First-principles data

We ran r²SCAN + transition-state theory with r²SCAN vibrations on cubic ruthenium monosilicide (Pm-3m, cubic) (0.2 at.% excess Ru) (remark: this method missed its lab check on diffusion in compounds; a lower path may exist) and found that its Arrhenius activation energy of the Ru net-transport diffusion coefficient (not the tracer one) at 300 °C is 3.82 eV, its log₁₀(D / cm² s⁻¹) for net Ru transport at 100 °C (non-tracer) is -50.6, its log₁₀(D / cm² s⁻¹) for net Ru transport at 300 °C (non-tracer) is -32.6, its log₁₀(D / cm² s⁻¹) for net Ru transport at 400 °C (non-tracer) is -27.6, its pre-exponential factor of the net-transport (not tracer) diffusion coefficient of Ru is 9 cm²/s and its ΔV* for Ru diffusion (net transport, not tracer) is 1.31 atomic volumes. We ran PBEsol + transition-state theory with r²SCAN vibrations on orthorhombic Ru2Si (Pnma, orthorhombic) (stoichiometric crystal) (remark: the same calculation in r2SCAN missed its lab check on diffusion in compounds; a lower path may exist) and found that its -d ln D/d(1/kBT) at 300 °C, D being the net-transport (not tracer) diffusivity of Ru along b is 3.26 eV, its log₁₀ of the b-axis Ru diffusivity for net mass transport (not the tracer diffusivity) in cm²/s at 100 °C is -44.8, its log₁₀ of the b-axis Ru diffusivity for net mass transport (not the tracer diffusivity) in cm²/s at 300 °C is -29.4 and its log₁₀ of the b-axis Ru diffusivity for net mass transport (not the tracer diffusivity) in cm²/s at 400 °C is -25.2.